Computed values

We ran HSE06 on Al3 Co1 Ni2 [No. 123] and found that its computed E_gap is 0.00 eV. We ran mBEEF on Ag3 Sc2 [No. 139] and found that its cell volume per atom is 19.3 Å3/atom. When F6 Ni1 Sn1 [No. 148] ([0001] axis strained uniaxially by -2%) is calculated with MACE-MPA-0 (machine-learned potential), the lowest zone-centre optic mode frequency (negative when imaginary) is 114.8 cm-1. We ran AM05 on Te2 Ti6 Zn1 [No. 189] (remark: doubtful: the average over energy may be far from the value at the Fermi level itself, and can even change the other way) and found that its density of states within about 0.2 eV of the Fermi energy is 0.872 states/eV per atom.